| compound | symmetry | functional | remark | energy of mixing from Bi2Sb2STe5 and Bi2Sb2SSe5 in the Pm structure [meV/atom] |
|---|---|---|---|---|
| Bi2Sb2STeSe4 | Pm | PBE+D3 | doubtful: it includes the strain energy of another functional's geometry | -5.717 |